Simulation summary

Task: estimate the BEEF-vdW result for BiF8FeSb (Cm, monoclinic) (remark: doubtful: it includes the strain energy of another functional's geometry).
Answer: FeBi2F8–FeSb2F8 mixing energy (C2/m endmembers as reference) 9.937 meV per atom